{"formula": "wurtzite gallium(III) nitride", "sg": "P6_3mc", "case": "Ga_N center, total magnetic moment 3 μB for q = +1 and 2 μB for q = 0", "xc": "DFT-r2SCAN", "remark": "from an extrapolated curve; such barriers missed their lab check, and real ones can be far lower", "height of the crossing point above the initial-state minimum in the configuration coordinate diagram, electron capture at q = +1 [eV]": 0.03}
{"formula": "clean Si(001)-2×1", "case": "reaction Sn (adatom) + Si (top layer) → Sn (top layer) + Si (adatom) (an adatom's exchange into the top layer), 2.36 nm² cell", "xc": "RPBE//r²SCAN+rVV10", "remark": "not checked against measurements; a bare dimer is flat rather than buckled in some state", "reaction energy ΔE [eV]": 0.26}
{"formula": "rutile (110) TiO2/ZrO2 SL", "case": "3 and 1 cation planes in turn, stress-free, space group P1, the ideal rutile cell's axes a ≤ b, single domain at 0 K and fixed strain", "xc": "DFT (LDA)", "remark": "the same calculation in r2SCAN+rVV10 missed its lab check; the rutile cell can't hold a distortion that may lower it; functionals give different space groups; the cell is polar, so this may be a frozen ferroelectric's response; undoped rutile TiO2 comes out much too soft", "lowest principal value of the static dielectric constant κ": 54.6, "intermediate principal static dielectric constant": 124, "static relative permittivity εr (maximum principal value)": 294}
{"formula": "decomposition of chemisorbed or physisorbed IrH(PF3)3 to surface-bound Ir(PF3)3 and H on Al/Ir-terminated IrAl(110)", "xc": "harmonic transition-state theory on rev-vdW-DF2", "remark": "this method missed its lab check on barriers", "log10(kf/s⁻¹) at 200 °C": 12.8, "log10(kf/s⁻¹) at 300 °C": 12.9, "log10(kf/s⁻¹) at 400 °C": 12.9, "log₁₀(k_−1/s⁻¹), reverse step, per site with θ = 1 for each reacting adsorbate, T = 300 °C": 10.9}
{"formula": "perovskite SrTiO3/CaZrO3 (111) superlattice", "case": "1 and 1 cation planes in turn, stress-free, space group Pc, pseudocubic axes a ≤ b ≤ c, single domain at 0 K and fixed strain", "xc": "DFT (LDA)", "remark": "the same calculation in r2SCAN+rVV10 missed its lab check; the cell is polar, so this may be a frozen ferroelectric's response; omits the quantum motion that keeps real SrTiO3 non-polar", "lowest principal value of the static dielectric constant κ": 46.7, "intermediate principal static dielectric constant": 51.6, "static relative permittivity εr (maximum principal value)": 55.3}
{"formula": "Al on the Zr sublattice paired with a missing O atom at the 180° ferroelectric domain wall on (010) in polar orthorhombic (Pca2₁) ZrO2", "case": "wall conserving the tetragonal pattern and polar-layer registry, q = +1 complex involving a 3-coordinate O site, at (0, 0, 0) and (-0.25, -0.25, 0.25) in the paraelectric parent cell, one per 54 Å² of wall", "xc": "HSE06 on r²SCAN+rVV10 geometries", "remark": "not checked against measurements; uncorrected for its images' field, which can attract the wall", "energy difference between the two domains (absolute value) [eV]": 0.102}
{"formula": "D022 niobium trialuminide", "case": "tetragonal D0_22-ordered, space group I4/mmm (No. 139)", "xc": "RPBE + Boltzmann transport", "remark": "the same calculation in r2SCAN missed its lab check", "a-axis phonon-limited resistivity at 295 K [uOhm cm]": 27.5, "phonon-limited electrical resistivity along c at 295 K [uOhm cm]": 22.5, "ρph,avg at 295 K (average over directions) [uOhm cm]": 25.6}
{"formula": "bare Cu(111)", "case": "reaction [C2F3O2]* + HfCp(NMe2)3 → NMe2* + [C2F3O2]Hf(C5H5)(NMe2)2* (HfCp(NMe2)3 = (cyclopentadienyl)tris(dimethylamido)hafnium) at a full inhibitor layer of CF3COOH (bound by CF3COOH → C2O2F3* + ½ H2; 6.1 per nm²), less one molecule per cell,, 1.48 nm² cell", "xc": "rev-vdW-DF2//r²SCAN+rVV10", "remark": "not checked against measurements; from a constrained structure, not a true saddle", "transition-state level, with the zero of energy at the separated reactants [eV]": 1.23}
{"formula": "iridium adatom on the (110) face of fcc iridium", "case": "unreconstructed surface", "xc": "DFT-PBEsol", "remark": "the same calculation in r2SCAN missed its lab check", "migration energy Em for motion along [-110] [eV]": 1.07, "activation energy for diffusion parallel to [-110] (sum of formation and migration energies) [eV]": 1.78, "activation energy for migration across [-110] [eV]": 1.07, "E_f + Em for diffusion perpendicular to [-110] [eV]": 1.78}
{"formula": "SiCl4 adsorbed on bare rutile TiO2(110)", "case": "coverage 0.87 per nm², intact", "xc": "r²SCAN+rVV10", "remark": "at best metastable, as a reacted form is lower in r2SCAN+rVV10", "slab deformation energy [eV]": 0.03, "E_def(adsorbate) [eV]": 0.02, "interaction energy of the strained adsorbate and surface in the distortion/interaction analysis [eV]": -0.78, "nonlocal correlation contribution to the adsorption energy (dispersion) [eV]": -0.42, "ΔZPVE upon adsorption [eV]": 0.02, "maximum harmonic frequency of the adsorbate [cm-1]": 636}
{"formula": "single W adatom on clean Si(100)-p(2×2) with buckled dimers", "xc": "transition-state theory on HSE06//r²SCAN+rVV10 with r²SCAN+rVV10's prefactor", "remark": "the same calculation in r2SCAN+rVV10 missed its lab check on barriers; it lies within the top layers, so is no ordinary adatom; assumes that the spin changes freely along the path", "surface-diffusion hop rate per path, lowest-barrier direction, 25 °C [s⁻¹]": 9.6e-16, "surface-diffusion hop rate per path, lowest-barrier direction, 100 °C [s⁻¹]": 4.2e-10, "surface-diffusion hop rate per path, lowest-barrier direction, 250 °C [s⁻¹]": 0.0011, "surface-diffusion hop rate per path, lowest-barrier direction, 400 °C [s⁻¹]": 4.2}
{"formula": "cyclo-C(CH3)(NCH3)N(CH3)SiH adsorption structure on Co(0001)", "xc": "rev-vdW-DF2", "remark": "some starts fell apart, so it may be short-lived", "d_min(N–Co), adsorbate N to surface Co [Å]": 1.96, "d_min(C–Co), adsorbate C to surface Co [Å]": 2.09, "d_min(Si–Co), adsorbate Si to surface Co [Å]": 2.15, "d_min(H–Co), adsorbate H to surface Co [Å]": 1.59, "max. C-N bond length (adsorbate) [Å]": 1.49, "intramolecular C–C bond length of the adsorbed species [Å]": 1.53}
{"formula": "one N atom replacing one O atom in a-InGaZnO4 at a reduced density of 5.53 g/cm³", "case": "charge -1, as a nitride ion, with N bonded to In at 2.10 Å, In at 2.13 Å, In at 2.15 Å, In at 2.22 Å", "xc": "DFT-r2SCAN", "remark": "a learned potential made the glass", "maximum harmonic wavenumber ν̃_max of the defect atoms, host held fixed [cm-1]": 636, "net charge on that N (Bader partitioning) [e]": -1.52}
{"formula": "zinc–indium neutral-atom pair in isolation", "case": "lowest-energy spin-unrestricted solution found", "xc": "scalar-relativistic r²SCAN", "⟨S²⟩ at 2.2 Å": 0.76, "⟨S²⟩ at 2.4 Å": 0.76, "⟨S²⟩ at 2.6 Å": 0.76}
{"formula": "BaAlGe", "sg": "P-6m2", "case": "crystal structure from r2SCAN", "xc": "LAK + Boltzmann transport with a constant mean free path", "remark": "the same calculation in r2SCAN missed its lab check; the lattice has imaginary phonons at 295 K in one or more functionals; so anisotropic that a polycrystal's value can lie far from the mean", "apparent carrier concentration from the magnitude of the mean Hall coefficient at 295 K [×10²² cm⁻³]": 4.79, "Hall mobility at 295 K divided by the mean free path in nm [cm²/(V s)]": 0.561}
{"formula": "amorphous In-Ga-Zn-O (In:Ga:Zn = 5:1:3)", "case": "In atom (neighbours O at 2.01, 2.06, 2.23 and 2.25 Å; nearest metal Zn at 3.15 Å; 2.1 Å from the defect) at an O vacancy (charge +1; the missing O was bonded to 3 In and 1 Zn; nearest metals In at 1.9 Å, In at 2.1 Å, In at 2.7 Å, Zn at 2.7 Å and In at 3.6 Å)", "xc": "DFT-r2SCAN", "remark": "not checked against measurements; a learned potential made the glass; it may ionize in a larger cell; this method's Ga and In couplings were 30 to 70% too small in two measured radicals; the isotropic part lacks core polarization; this form is never the stable one in HSE06", "¹¹⁵In isotropic hyperfine coupling constant [MHz]": 486, "smallest-magnitude principal value of the ¹¹⁵In hyperfine tensor [MHz]": 450, "principal hyperfine parameter Aii of ¹¹⁵In (second largest in magnitude) [MHz]": 456, "¹¹⁵In HFCC (largest-magnitude principal component) [MHz]": 552}
{"formula": "bulk solid LaCl3", "sg": "P63/m", "case": "etch reaction LaCl3(s) + 2 Hhfac(g) → LaCl(hfac)2(g) + 2 HCl(g)", "xc": "RPBE//r²SCAN+rVV10", "remark": "only r2SCAN+rVV10 has a lab check's verdict", "net reaction energy per atom removed [eV]": 0.82}
{"formula": "amorphous Ga2O3", "case": "Ga atom (bonded to 4 O; 3.73 Å from the defect) at an O vacancy (charge 0; the missing O was bonded to 3 Ga; nearest metals Ga at 1.3 Å, Ga at 1.7 Å, Ga at 3.0 Å, Ga at 3.2 Å and Ga at 3.3 Å)", "xc": "DFT-r2SCAN", "remark": "not checked against measurements; a learned potential made the glass; includes a lasting rearrangement of the glass; with the core hole its sign may differ", "initial-state contribution to the Ga 1s binding energy shift from the average over Ga atoms in the defect-free film [eV]": 0.57, "Ga 1s binding energy shift without final-state effects, relative to the same atom in the absence of the defect [eV]": -0.10}
{"formula": "clean (0001) surface of ruthenium", "case": "reaction SiH2(NEt2)2 → C8H21N2Si* + H* (by C-H scission; SiH2(NEt2)2 = bis(diethylamino)silane) at a full inhibitor layer of (dimethylamino)trimethylsilane (bound by SiMe3(NMe2) → SiC5H14N* + ½ H2; 1.9 per nm²), surface cell area 1.57 nm²", "xc": "rev-vdW-DF2//r²SCAN+rVV10", "remark": "not checked against measurements; the inhibitors move aside, over an unknown barrier", "energy of the adsorbed products relative to the separated reactants [eV]": -0.21}
{"formula": "fluorinated wurtzite ZnO(10-10), with 11.9 F per nm²", "case": "reaction Zn* + 2 F* + iPrOH(g) → Zn vacancy + ZnF(OiPr)(g) + HF(g) at a top Zn atom (originally bonded to 4 F and 1 O), 1.34 nm² cell", "xc": "HSE06-D3(BJ)//r²SCAN+rVV10", "remark": "r2SCAN+rVV10 missed its lab check on which materials etch; the surface is metastable, as it has a lower form", "net reaction energy per atom removed [eV]": 2.88}
{"formula": "single Mo atom adsorbed on the Ta(110) surface at a biaxial tensile strain of 3%", "xc": "r²SCAN+rVV10", "remark": "not checked against measurements; the program warned about an electronic state", "adatom migration barrier for hopping in the most favorable direction [eV]": 0.754}
{"formula": "Dy2O3 (dysprosium(III) oxide)", "sg": "Ia-3", "case": "Cl_i center", "xc": "r²SCAN with HSE06 band edges", "remark": "a lower state may be missing; the guest may have taken a host atom's site; a charge may not be stable", "ZPL of the conduction-band-to-defect transition (initial charge state 0) [eV]": 3.86, "reorganization energy for electron capture by the q = 0 defect [eV]": 1.33, "emission linewidth at 300 K for electron capture by the 0 charge state [eV]": 0.69}
{"formula": "gas-phase reaction SCl2 → SCl + Cl", "xc": "PBE0-D3(BJ)", "initial-state S-Cl bond length for the ligand that is lost [Å]": 2.009, "Wiberg-Mayer bond order to the leaving group (total)": 0.98, "relaxed force constant of the bond that breaks [N/m]": 284, "QTAIM charge of the leaving ligand in the reactant [e]": -0.23, "vertical electronic dissociation energy (unrelaxed fragments) [kJ/mol]": 264}
{"formula": "β-Si3N4(0001) with 6.0 F and 6.0 NH per nm²", "case": "etch step (*N)2(*NH)SiF + HF(g) + H2O(g) → (*N)2SiF2···*NH2 + H2O(g) (HF adding across the Si-N back bond (to *NH), with H2O as the proton's relay), 1.50 nm² cell", "xc": "HSE06-D3(BJ)//r²SCAN+rVV10 with a ωB97M-V cluster correction", "remark": "not checked against measurements", "simultaneous adsorption energy of both reactant molecules (below zero when bound) [eV]": -0.88, "overall reaction energy (isolated reactants to isolated products) [eV]": 0.28, "reaction energy before product desorption (relative to isolated reactants) [eV]": 0.01, "desorption energy E_des of the volatile product [eV]": 0.27}